Calculated properties

Formula; Case; Theory; Remark; Result
oxidation of the Si-C bond in the SiC-or-SiCO model cluster Si(OH)F2-CH2SiH3 by H2SO5 in water; 3 further explicit waters, etchant at 1 mol/L, its parts already together, multistep oxidation; LC-ωPBE-D3(BJ)/SMD//B3LYP-D4; "this method missed its lab check; the change with temperature is unreliable"; "common logarithm of the transition-state theory (TST) rate per bond per second with 1 molar pre-associated etchant at 80 °C -11.0; common logarithm of the transition-state theory (TST) rate per bond per second with 1 molar pre-associated etchant at 130 °C -9.1"
Si-Br bond scission by HF in the halogen-etched Si model cluster Si(SiH3)3-Br in water; 1 further explicit water, etchant at 1 mol/L, associative path; r2SCAN-D4/SMD//B3LYP-D4; "this method missed its lab check; the change with temperature is unreliable"; log10 k (Eyring, per bond, k in s⁻¹, 80 °C, 1 M etchant) 6.4
Zr–O bond cleavage in Zr(OH)3-OZr(OH)3 (a cluster model of ZrO2) by OH⁻ in aqueous solution; 4 further explicit waters, etchant at 1 mol/L, hydrolysis; r2SCAN-D4/SMD//B3LYP-D4; "this method missed its lab check; the change with temperature is unreliable; the metal has fewer neighbors than in many solids, so may react far more easily than its film; the metal may hold too few waters; ωB97M-V's barriers on metals are below measured ones; forms with a further bridge, which can be much lower, were left out"; log10 k (Eyring, per bond, k in s⁻¹, 80 °C, 1 M etchant) 7.0
the aqueous cleavage of the Si-O bond of Si(OH)3-OH by OH⁻; 2 further explicit waters, etchant at 1 mol/L, associative path; PBE0-D3(BJ)/SMD//B3LYP-D4; "this method missed its lab check; the change with temperature is unreliable"; log10 k (Eyring, per bond, k in s⁻¹, 80 °C, 1 M etchant) 5.2
W–O bond cleavage in WO2(OH)-OWO2OH (a cluster model of WO3) by HF in aqueous solution; 3 further explicit waters, etchant at 1 mol/L, a path on which the metal first binds the new group; ωB97M-V/C-PCM//B3LYP-D4; "this method missed its lab check; the change with temperature is unreliable; the metal has fewer neighbors than in many solids, so may react far more easily than its film; the metal may hold too few waters; ωB97M-V's barriers on metals are below measured ones; forms with a further bridge, which can be much lower, were left out"; log10 k (Eyring, per bond, k in s⁻¹, 80 °C, 1 M etchant) 1.9
Si–O bond cleavage in Si(OSiH3)(OH)2-OSiH3 (a cluster model of SiO2) by OH⁻ in aqueous solution; 6 further explicit waters, etchant at 1 mol/L, associative path; PBE0-D3(BJ)/SMD//B3LYP-D4; "this method missed its lab check; the change with temperature is unreliable"; log10 k (Eyring, per bond, k in s⁻¹, 80 °C, 1 M etchant) 2.0
aqueous cleavage of the Ge-O bond of GeH(GeH3)2-OH (a cluster model of germanium) by acid hydrolysis with H3O⁺; 3 further explicit waters, etchant at 1 mol/L, associative path; PBE0-D3(BJ)/SMD//B3LYP-D4; "this method missed its lab check; the change with temperature is unreliable; rough, as its top isn't a saddle"; "log10 k (Eyring, per bond, k in s⁻¹, 80 °C, 1 M etchant) 7.5; log10 k (Eyring, per bond, k in s⁻¹, 160 °C, 1 M etchant) 6.9"
Si–Ge bond cleavage in Si(GeH3)(OH)2-GeH3 (a cluster model of SiGe) by HF in aqueous solution; 4 further explicit waters, etchant at 1 mol/L, associative path; r2SCAN-D4/SMD//B3LYP-D4; "this method missed its lab check; the change with temperature is unreliable; ωB97M-V's barriers for Ge and SiGe are far above those from measured etch rates"; log10 k (Eyring, per bond, k in s⁻¹, 80 °C, 1 M etchant) 4.4
aqueous cleavage of the Si-O bond of Si(OSiH3)2(O⁻)-OSiH3 (a cluster model of SiO2 in an alkali) by HF with H3O⁺; 3 further explicit waters, etchant at 1 mol/L, its parts already together, associative path; r2SCAN-D4/SMD//B3LYP-D4; "this method missed its lab check; the change with temperature is unreliable"; common logarithm of the transition-state theory (TST) rate per bond per second with 1 molar pre-associated etchant at 80 °C 6.9
NH3-facilitated splitting of the Si–N linkage of Si(NHSiH3)F2-NHSiH3 (a molecular model of silicon nitride) by water in aqueous media; 3 further explicit waters, etchant at 1 mol/L, associative path; r2SCAN-D4/SMD//B3LYP-D4; "this method missed its lab check; the change with temperature is unreliable; ωB97M-V's Si-N barriers are far below those from measured etch rates"; log10 k (Eyring, per bond, k in s⁻¹, 80 °C, 1 M etchant) 6.2
aqueous F⁻-assisted H2O2 oxidation of the Si-Si bond of SiHF2-SiH3, a cluster model for silicon; 3 further explicit waters, etchant at 1 mol/L, its parts already together, multistep oxidation; ωB97M-V/C-PCM//B3LYP-D4; "this method missed its lab check; the change with temperature is unreliable"; common logarithm of the transition-state theory (TST) rate per bond per second with 1 molar pre-associated etchant at 80 °C 4.3
the aqueous cleavage of the Si-N bond of SiF3-N(SiH3)2 (a cluster model of silicon nitride) by HF; 1 further explicit water, etchant at 1 mol/L, associative path; PBE0-D3(BJ)/SMD//B3LYP-D4; "this method missed its lab check; the change with temperature is unreliable; ωB97M-V's Si-N barriers are far below those from measured etch rates"; log10 k (Eyring, per bond, k in s⁻¹, 80 °C, 1 M etchant) 1.6
the aqueous cleavage of the Sc-N bond of Sc(OH)F(H2O)-NHSc(OH)2(H2O) (a cluster model of ScN) by OH⁻; 3 further explicit waters, etchant at 1 mol/L, hydrolysis; LC-ωPBE-D3(BJ)/SMD//B3LYP-D4; "this method missed its lab check; the change with temperature is unreliable; the metal has fewer neighbors than in many solids, so may react far more easily than its film; the metal may hold too few waters; ωB97M-V's barriers on metals are below measured ones; forms with a further bridge, which can be much lower, were left out"; log10 k (Eyring, per bond, k in s⁻¹, 80 °C, 1 M etchant) 6.1
Zn–Te bond cleavage in Zn(OH)(H2O)2-TeH (a cluster model of ZnTe) by HF in aqueous solution; 3 further explicit waters, etchant at 1 mol/L, a path on which the metal first binds the new group; ωB97M-V/C-PCM//B3LYP-D4; "this method missed its lab check; the change with temperature is unreliable; a structure keeps a stray imaginary mode; the metal has fewer neighbors than in many solids, so may react far more easily than its film; the metal may hold too few waters; ωB97M-V's barriers on metals are below measured ones"; log10 k (Eyring, per bond, k in s⁻¹, 80 °C, 1 M etchant) 5.5
Si-N bond-breaking reaction in wet etching of silicon nitride (modeled as a Si(NHSiH3)F2-NHSiH3 cluster) by aqueous HF2⁻ with NH4⁺; 3 further explicit waters, etchant at 1 mol/L, its parts already together, associative path; r2SCAN-D4/SMD//B3LYP-D4; "this method missed its lab check; the change with temperature is unreliable; ωB97M-V's Si-N barriers are far below those from measured etch rates"; common logarithm of the transition-state theory (TST) rate per bond per second with 1 molar pre-associated etchant at 80 °C 6.7
the aqueous cleavage of the Si-O bond of Si(OSiH3)F2-OSiH3 (a cluster model of SiO2) by F⁻; 2 further explicit waters, etchant at 1 mol/L, associative path; LC-ωPBE-D3(BJ)/SMD//B3LYP-D4; "this method missed its lab check; the change with temperature is unreliable"; log10 k (Eyring, per bond, k in s⁻¹, 80 °C, 1 M etchant) 3.6